Calculated properties

We ran r²SCAN+rVV10 with HSE06 band edges on Fm-3m CaF2(110) on Pmmm KAuO2(011) and found that its band offset VBM(film) − VBM(substrate) is -3.70 eV and its band offset CBM(film) − CBM(substrate) is 2.89 eV.
When Al5C3N(0001)/Pd3P2S8(0001) is calculated with r²SCAN+rVV10 with HSE06 band edges, the band offset VBM(film) − VBM(substrate) is 1.43 eV and the band offset CBM(film) − CBM(substrate) is 1.21 eV.